First-principles data

formula  space group  case  functional  remark  result
Rb2PbO3  Pnma  (110) surface, 7.9 Å film  hybrid DFT (HSE06)  -  theoretical band gap 3.2 eV
Li3CeSb2  #164  substitutional Mg impurity at the Li site (7-fold site), on 1 of 27 sublattice sites  r2SCAN+SOC  doubtful: the moment doesn't fit the electron count, so bands are partly filled on this k-mesh  net spin moment of the cell 9.178 μB; largest spin moment on one atom 1.017 μB; largest orbital moment on one atom, in size 0.214 μB
InGaS2Se  Cm  -  DFT (PBEsol)  without LO-TO splitting  highest zone-center phonon 321 cm⁻¹
Nb2Se3  -  two-dimensional crystal  optB88-vdW  -  density of states within about 0.4 eV of the Fermi level 0.420 states/eV per atom
LaInZnSe3  #11  -  mBJ  -  electron effective mass 0.58 electron masses
Hf4S2Se5Te  #156  neutral Se-on-S antisite (site 2 of 2), 48 atoms per supercell, pure elements as reference  MS0  doubtful: it includes the strain energy of another functional's geometry  formation energy 0.4 eV
NbW3Se8  #44  substitutional Fe impurity at the W site (site 1 of 2), on 1 of 6 sublattice sites  rVV10  -  density of states within about 0.4 eV of the Fermi level 0.157 states/eV per atom
MgCd4Zn3S8  #156  substitutional In impurity at the Zn site (site 3 of 3), 11.1% In-doped  DFT (r2SCAN)  -  lattice constant a 4.032 Å; lattice constant c 26.41 Å; mean distance from the doped site to its 4 nearest neighbours 2.613 Å; change in volume per atom 1.845 %